Crystal; Symmetry; Case; Functional; Result
BaCdSbH; P3m1; -; r2SCAN with independent particles and r2SCAN's gap; "ε∞ (IPA) 10.20; polarization anisotropy of the absorption onset 0.28 eV"
La2O4STi; Imm2; -; r2SCAN with independent particles and G0W0's gap; ε∞ (IPA) 4.11
CaZnBeN2; Fmmm; -; an independent-particle absorption spectrum (r2SCAN, shifted to HSE06's gap); "ε∞ (IPA) 5.13; Abbe number Vd 16.0; polarization anisotropy of the absorption onset 0.63 eV; computed blueshift of the optical absorption onset from the electronic band gap 0.33 eV"
SrAuTeF; P4/nmm; -; r2SCAN+rVV10 with independent particles and HSE06's gap; "ε∞ (IPA) 7.53; polarization anisotropy of the absorption onset 0.93 eV; theoretical maximum solar cell efficiency for a film 500 nm thick 29.1 %; optical absorption coefficient α at 589 nm 4.03 per μm"
Rb2Te2; P-62m; gap: HSE06, wavelength: 500, thickness: 500; r2SCAN+rVV10 with independent particles and HSE06's gap; ε∞ (IPA) 4.32
ordered GaSe0.75S0.25; Pm; -; r2SCAN with independent particles and vdW-DF-cx's gap; "ε∞ (IPA) 8.25; polarization anisotropy of the absorption onset 1.10 eV"
CdCl12Y4; C2/m; -; r2SCAN+rVV10 with independent particles and HSE06's gap; "ε∞ (IPA) 3.91; theoretical maximum solar cell efficiency for a film 500 nm thick 14.8 %"
Rb2ZrAs2; Ibam; gap: HSE06, wavelength: 589, thickness: 500; r2SCAN+rVV10 with independent particles and HSE06's gap; ε∞ (IPA) 6.57